Task: estimate the DFT-r2SCAN result for As4 Hf1 Ni4 Ti1 Zr1 (space group Pm).
Answer: nearest neighbours (Ni–As) 2.36 Å, nearest neighbours (Ti–As) 2.49 Å, nearest neighbours (Hf–Ni) 2.70 Å and nearest neighbours (Zr–As) 2.72 Å

Task: estimate the r2SCAN+U result for tetragonal BiCoO3 (space group P4mm).
Answer: mean Bader basin volume (Bi) 18.8 Å³, mean Bader basin volume (Co) 8.8 Å³ and mean Bader basin volume (O) 12.8 Å³